Computed values

Crystal & Theory & R(W-O_LG) in the reactant, LG = leaving group [Å] & Wiberg-Mayer bond order to the leaving group (total) & Relaxed force constant of the bond that breaks [N/m] & q_Bader(LG), reactant (LG = leaving group) [e] & De (frozen fragment geometries) [kJ/mol] \\
\hline
the gas-phase reaction WF4(OH)2 → WF4(OH) + OH & PBE0-D3(BJ) & 1.860 & 1.01 & 412 & -0.48 & 503 \\
gas-phase reaction W(OH)5 → W(OH)4 + OH & PBE0-D3(BJ) & 1.918 & 0.88 & 345 & -0.58 & 504 \\
the gas-phase reaction W(OMe)6 → W(OMe)5 + OMe & PBE0-D3(BJ) & 1.907 & 0.82 & 315 & -0.55 & 429 \\
gas-phase reaction WO(OMe)4 → WO(OMe)3 + OMe & PBE0-D3(BJ) & 1.901 & 0.82 & 340 & -0.56 & 443 \\
gas-phase reaction W(OEt)6 → W(OEt)5 + OEt & PBE0-D3(BJ) & 1.930 & 0.78 & 281 & -0.58 & 423 \\
the gas-phase reaction WO2(OiPr)2 → WO2(OiPr) + OiPr & PBE0-D3(BJ) & 1.854 & 0.92 & 453 & -0.52 & 477 \\
gas-phase reaction W(OtBu)5 → W(OtBu)4 + OtBu & PBE0-D3(BJ) & 1.944 & 0.79 & 302 & -0.61 & 470 \\